Simulation summary

| crystal | space group | theory | result |
|---|---|---|---|
| V3CAs | No. 63 | r²SCAN | electrons per atom (filled shells, V 3d) 4.0; band centre from the Fermi level (filled shells, V 3d) -2.55 eV; electrons per atom (filled shells, C 2p) 3.3; band centre from the Fermi level (filled shells, C 2p) -4.65 eV; electrons per atom (filled shells, As 4s) 1.5; band centre from the Fermi level (filled shells, As 4s) -12.61 eV |
| YCo2GeB | No. 107 | r²SCAN | electrons per atom (filled shells, Ge 4p) 3.0; band centre from the Fermi level (filled shells, Ge 4p) -3.51 eV; electrons per atom (filled shells, B 2p) 2.6; band centre from the Fermi level (filled shells, B 2p) -3.42 eV |
| LaY2Se3 | No. 164 | r2SCAN+rVV10 | electrons per atom (filled shells, La 5d) 2.2; electrons per atom (filled shells, La 4f) 0.2; band centre from the Fermi level (filled shells, La 4f) -2.12 eV; electrons per atom (filled shells, Y 4d) 2.1; electrons per atom (filled shells, Se 4p) 4.5; band centre from the Fermi level (filled shells, Se 4p) -5.01 eV |
| Ca3NiCu2Al6 | No. 166 | r²SCAN | electrons per atom (filled shells, Ni 3d) 8.9; band centre from the Fermi level (filled shells, Ni 3d) -1.77 eV; electrons per atom (filled shells, Cu 3d) 9.7; band centre from the Fermi level (filled shells, Cu 3d) -3.54 eV; electrons per atom (filled shells, Al 3p) 2.7; band centre from the Fermi level (filled shells, Al 3p) -2.87 eV |